Ba2Rh (Cmcm), (110) surface by PBE -> E_surf 0.26 J m-2